First-principles data

With ωB97M-V//r²SCAN+rVV10, we obtain for an inhibitor layer of 1,2-ethanedithiol (bound by ethanedithiol → C2H5S2* + H*, opening a bond of the surface) on amorphous SiO2 surface with an OH density of 4.1 nm⁻² (1.45 nm² cell) (remark: r2SCAN+rVV10 missed its lab check on layers' densities and losses; one patch of a glass that a learned potential made; sensitive to the site; the slab has a lower form; this layer may not form) a differential reaction energy per molecule between coverages of 0 and 0.7 nm⁻² of -1.28 eV, a differential reaction energy per molecule between coverages of 0.7 and 1.4 nm⁻² of 0.01 eV, a differential reaction energy per molecule between coverages of 1.4 and 2.1 nm⁻² of -0.20 eV, a differential reaction energy per molecule between coverages of 2.1 and 2.8 nm⁻² of -0.21 eV, a differential reaction energy per molecule between coverages of 2.8 and 3.4 nm⁻² of -0.33 eV and a differential reaction energy per molecule between coverages of 3.4 and 4.1 nm⁻² of 0.19 eV.

Calculations on an isolated pair of neutral S and W atoms (lowest electronic state found, classical scattering by the repulsive part of the potential, by centre-of-mass energy) with scalar-relativistic CCSD(T) (remark: not checked against measurements; less sure, as one determinant describes the pair poorly) yield a cross section for momentum transfer at an energy of 100 eV of 4.04 Å², a cross section for momentum transfer at an energy of 300 eV of 2.51 Å² and a cross section for momentum transfer at an energy of 1000 eV of 1.33 Å².